First-principles data

WMoSeTe3 in P3m1, neutral Mo-on-Se antisite, 24-atom cell, from the pure elements; rev-vdW-DF2; defect formation enthalpy ΔHf 4.81 eV
Sc2Ge4TaNbO16 in C2, No. 5; GGA-PBE; me* 2.80 m0
MgAu2SiS4 in Pmn21, No. 31, 2D form, 2 monolayers; HSE06@PBE (remark: doubtful: the step to a band edge, which was taken from another method's bands, may not hold here); VBM depth below vacuum 5.83 eV
AgAuCuSn in P3m1; PBE+D3; density of states within about 0.2 eV of the Fermi energy 0.378 states/eV per atom; Fermi-surface average of vF 9.305 10⁵ m/s
ScSb3Se2Te4 in Pm, No. 6, 2D form, layer number N = 1; rev-vdW-DF2 (remark: doubtful); VBM depth below vacuum 5.59 eV
Pt8GeSi3 in C2/m, neutral Si vacancy (site 2 of 2), 24-atom cell; GGA-PBEsol; density of states within about 0.4 eV of the Fermi energy 0.320 states/eV per atom
antiperovskite Ca3PbO; MACE-MPA-0 (machine-learned potential); highest phonon frequency at q = 0 for the cell used in the calculation 250.3 cm^-1
ordered InTe0.5Se0.5 in C2/m, No. 12; r²SCAN+D3(BJ); formation energy -0.52 eV/atom
(11-20) PbSnO2 surface in R3m, No. 160, thickness t = 3.8 Å; LDA; VBM depth below vacuum 4.96 eV
Sn3PbO4, 2D form; r²SCAN+rVV10 (remark: doubtful: it includes the strain energy of another functional's geometry); formation energy -1.36 eV/atom
CdGeI4 in Pm, No. 6, 2D form, 2 monolayers; PBE+D3(BJ); VBM depth below vacuum 5.85 eV
BePbP2 in R3m, No. 160; GGA-PBE; density of states within about 0.4 eV of the Fermi energy 0.098 states/eV per atom
(11-20) ordered NiAs0.5Sb0.5 surface in P-6m2, No. 187, thickness t = 9.4 Å; GGA-PBEsol; average nearest-neighbour interatomic distance 2.394 Å; z_max − z_min of the slab's atomic positions 7.828 Å; smallest interatomic separation 2.304 Å
In2Ga2PAs3 in R3m, No. 160; GGA-PBE (remark: doubtful: it includes the strain energy of another functional's geometry); formation energy -0.23 eV/atom
(110) CsCl-type TiRu surface, thickness t = 8.7 Å; r²SCAN; electron work function 4.66 eV
WNbS4, 2D form; LDA; density of states within about 0.4 eV of the Fermi energy 0.440 states/eV per atom